PBEsol run on FeRh, (110) film, about 11 Å thick, with In for the outermost Fe finished: electronic density of states near the Fermi level (within about 0.2 eV) = 0.689 states/eV per atom, spin polarization near EF = -44.73 %, largest single-site spin moment (m_max) = 3.233 Bohr magnetons
PBEsol run on anti-CdCl2-type Y₂C(112̄0), 10.7 Å thick finished: electronic density of states near the Fermi level (within about 0.2 eV) = 0.826 states/eV per atom
revPBE run on Fe₄Ni(001) [I4/mmm], 7.1 Å thick finished: electronic density of states near the Fermi level (within about 0.2 eV) = 1.296 states/eV per atom, spin polarization near EF = -77.71 %, largest single-site spin moment (m_max) = 3.043 Bohr magnetons
PBE run on HfTaN₂(112̄0) [P6̄m2], 7.6 Å thick finished: electronic density of states near the Fermi level (within about 0.2 eV) = 0.539 states/eV per atom
PBEsol run on L10 FePt [P4/mmm], (101) surface, 6.5 Å film finished: electronic density of states near the Fermi level (within about 0.2 eV) = 0.926 states/eV per atom, spin polarization near EF = -50.37 %, largest single-site spin moment (m_max) = 2.980 Bohr magnetons
PBEsol run on Al₃Sn [I4/mmm] finished: electronic density of states near the Fermi level (within about 0.2 eV) = 0.422 states/eV per atom, average Fermi velocity = 13.25 10⁵ m/s
r2SCAN run on ordered Zr₀.₅Ti₀.₅Si(010) [Pmn2₁], 6.8 Å thick finished: electronic density of states near the Fermi level (within about 0.2 eV) = 0.462 states/eV per atom
PBE run on TiMo₂(010) [Fmmm], 9.1 Å thick finished: electronic density of states near the Fermi level (within about 0.2 eV) = 1.112 states/eV per atom
r2SCAN run on Ni2SeTe [P4mm] finished: electronic density of states near the Fermi level (within about 0.2 eV) = 0.889 states/eV per atom, average Fermi velocity = 3.649 10⁵ m/s
r2SCAN run on V₂HfTa₂C₅(010) [Immm], 8.8 Å thick finished: electronic density of states near the Fermi level (within about 0.2 eV) = 0.354 states/eV per atom
PBE run on α-Sr₂CrO₄ [I4/mmm] finished: electronic density of states near the Fermi level (within about 0.2 eV) = 0.399 states/eV per atom, spin polarization near EF = 98.42 %, largest single-site spin moment (m_max) = 1.852 Bohr magnetons
r2SCAN run on Sn₄As₃ [R3̄m] (remark: doubtful) finished: electronic density of states near the Fermi level (within about 0.2 eV) = 0.293 states/eV per atom
PBE run on B2 RuAl(110) [Pm3̄m], 6.3 Å thick finished: electronic density of states near the Fermi level (within about 0.2 eV) = 0.911 states/eV per atom
PBEsol run on RuIr₂(0001) [P3̄m1], 13.4 Å thick finished: electronic density of states near the Fermi level (within about 0.2 eV) = 1.090 states/eV per atom
LDA run on Co2ZnGe [Fm-3m] finished: electronic density of states near the Fermi level (within about 0.2 eV) = 0.646 states/eV per atom, average Fermi velocity = 2.679 10⁵ m/s
r²SCAN+rVV10 run on MnP-type NiSi(001), 11.0 Å thick finished: electronic density of states near the Fermi level (within about 0.2 eV) = 0.347 states/eV per atom